## a 2-atom W cluster on bare GaN(10-10), lowest flat-lying form
r2SCAN+rVV10 results
minimum W-W interatomic distance in the cluster: 2.26 Å
distance to the nearest surface N atom: 1.99 Å
sum of the Bader charges of the cluster atoms: 0.89 e
cluster net spin magnetic moment from Hirshfeld analysis: 0.0 μ_B
metal–support adhesion energy of the whole cluster, with the free cluster held in its adsorbed shape (positive if bound): 6.33 eV